Simulation summary

At the r²SCAN+rVV10 level, a Cl atom (in Cl4Ta; bonded to Ta; accepting an H bond from O; one of 4 alike) of the adsorbed product of the step O-H* + TaCl5 → O-TaCl4* + HCl on amorphous Ta2O5 with 4.7 OH per nm² (coverage 0.79 per nm²) (remark: one small patch, and a learned potential made the glass; the surface is metastable, as it has a lower form; the product may have lower forms) shows a chlorine–tantalum bond length of 2.40 Å, a H···acceptor distance of the hydrogen bond accepted from O of 2.20 Å and a Δz above the uppermost heavy atom of the adsorbate-free surface of 0.4 Å.